* a-InGaZnO₄ (low density, 4.75 g/cc), O atom (neighbours Zn at 1.91 Å (which has 3 O), In at 2.10 Å (5 O), In at 2.10 Å (4 O); 2.87 Å from the defect) at an O vacancy (charge 0; the missing O was bonded to 2 In, 1 Ga and 1 Zn; nearest metals Zn at 1.8 Å, Ga at 1.9 Å, In at 2.6 Å, In at 2.6 Å and Ga at 3.3 Å), smeared by 1 eV, energy axis anchored to the peak position measured for ZnO: r²SCAN with a full core hole (remark: not checked against measurements; a learned potential made the glass) cross section at the 1st of 4 maxima in the O K-edge NEXAFS spectrum 1.50 Mb, absolute height of the 2nd of 4 peaks in the oxygen K-edge absorption spectrum 0.55 Mb, absolute height of the 3rd of 4 oxygen K-edge absorption peaks 0.47 Mb, σ_peak (O K-edge, peak 4 of 4) 0.57 Mb
* amorphous indium gallium oxide with an atomic In:Ga ratio of 1:2, O atom (of a hydroxyl; neighbours Ga at 1.89 Å (which has 5 O), In at 2.22 Å (6 O); H at 0.995 Å; 0.99 Å from the defect) at interstitial H (charge +1; as a hydroxyl; nearest metals Ga at 2.4 Å, Ga at 2.5 Å, In at 2.6 Å, In at 2.9 Å and In at 3.1 Å), smeared by 1 eV, energy axis anchored to the peak position measured for ZnO: r²SCAN with a full core hole (remark: not checked against measurements; a learned potential made the glass) cross section at the 1st of 2 maxima in the O K-edge NEXAFS spectrum 0.76 Mb, absolute height of the 2nd of 2 peaks in the oxygen K-edge absorption spectrum 1.72 Mb